Simulation summary

Formula & Symmetry & Method & Remark & Magnetic moment per atom [μB per atom] \\
\hline
BaLu$_4$Rh$_5$ & P4/mmm, #123 & DFT (PBE) & - & 0.00 \\
chalcopyrite-type BeSiP$_2$ & - & r2SCAN+rVV10 & - & 0.00 \\
BaLa2PtO5 & P4/mbm & DFT (r2SCAN) & - & 0.00 \\
PrRh2B2 & Fddd & DFT (r2SCAN) & 4f moments left out & 0.00 \\
Ac$_2$RuIn & Pmmn, #59 & DFT (r2SCAN) & - & 0.00 \\
ThNi & Pnma & DFT (r2SCAN) & - & 0.06 \\
La2ZnPtO6 & R-3 & DFT (r2SCAN) & - & 0.00 \\
BaAgBi & P6$_3$/mmc, #194 & r2SCAN+rVV10 & - & 0.00 \\